PET-OMat-S (machine-learned potential) predicts that CaIr2In7 (I4/mmm, no. 139) has a lowest optical phonon at the zone centre (negative if imaginary) of 40.41 cm⁻¹. PET-OMAD-S (machine-learned potential) predicts that Hf6WSi (Pm-3, no. 200) has a bulk modulus of 120 GPa. HSE06+D3(BJ) predicts that C3I3N3 (R-3c) has a bulk modulus of 13 GPa. DFT-PBEsol gives PtLi8 (I4/mmm) (-3.6% biaxial strain in the (001) plane) a density of states within about 0.2 eV of the Fermi level of 0.392 states/eV per atom, an energy relative to the unstrained cell of 3.203 meV/atom and a mean in-plane stress, positive in tension of -0.818 GPa. GW (G0W0 from PBE) predicts that BaPbHf2O6 (Pmm2, no. 25) has a calculated band gap of 4.32 eV. rVV10 predicts that FeCo4Pd (P6/mmm, no. 191) has a bulk modulus of 185 GPa. DFT-PBEsol gives Ti2TaNbC3 (Cm, no. 8) a density of states within about 0.2 eV of the Fermi level of 0.355 states/eV per atom. PET-OMat-S (machine-learned potential) gives Ca2Ni3P (R-3m, no. 166) a volume of 15.2 Å³ per atom. optB88-vdW gives Rb2CaMgSb2 (P-4m2) a volume of 37.0 Å³ per atom. MACE-MPA-0 (machine-learned potential) predicts that NbCu7 (Fm-3m) has a longitudinal speed of sound in a polycrystal of 4.779 km/s, a transverse speed of sound in a polycrystal of 2.265 km/s and an elastic Debye temperature of 321.9 K. DFT-r2SCAN predicts that CdNb2O6 (C2/m, no. 12) (-2.4% isotropic strain within the (001) plane) has a volume of 13.1 Å³ per atom. MACE-MPA-0 (machine-learned potential) gives AuRuNiSi3 (Pm, no. 6) a lowest optical phonon at the zone centre (negative if imaginary) of 45.54 cm⁻¹. DFT-PBEsol gives RbAlHf2O6 (P4/mmm, no. 123) a volume of 14.1 Å³ per atom. DFT-PBEsol predicts that HfTiP (P-62m, no. 189) (+0.5% uniaxial strain parallel to [11-20]) has a reflectance at 589 nm of 58.79 %, a refractive index at 589 nm of 2.740, an extinction coefficient at 589 nm of 3.551, a refractive index at 193 nm of 2.123 and an extinction coefficient at 193 nm of 2.109. DFT-r2SCAN gives MgTaIr2 (Fm-3m, no. 225) a volume of 15.5 Å³ per atom. r²SCAN+D3(BJ) predicts that C6H3F5O3Se (P-1) has a calculated smallest direct gap of 3.837 eV.